DFT results

Q: What does r²SCAN give for interstitial H near the interface of HfO2/SiO2 on Si0.75Ge0.25(001) strained to Si (0.3 Å into the amorphous SiO2 from interface 4, the lower (001) face of Si0.75Ge0.25 against SiO2, bonded to 1 O at charge +1, bonded to 1 Si at charge -1, Fermi level at the VBM of Si0.75Ge0.25, against H2 molecules) (remark: one site in one model; not converged with the cell's size; its depth differs with its charge; not checked against measurements)?
A: The defect formation energy E_f for q = -1 is 0.28 eV.